DFT results

formula & system & theory & remark & ¹⁷O quadrupolar coupling constant C_Q [MHz] \\
\hline
amorphous In-Ga-Zn-O (In:Ga:Zn = 1:1:2) & O atom (bonded to 1 In, 1 Ga and 1 Zn; 3.10 Å from the defect) at an O vacancy (charge +2; the missing O was bonded to 1 Ga and 2 Zn; nearest metals Zn at 1.9 Å, Zn at 2.1 Å, Ga at 2.6 Å, Ga at 3.1 Å and Zn at 3.2 Å) & HSE06 on r2SCAN geometries & such values missed their lab check; a learned potential made the glass & 4.68 \\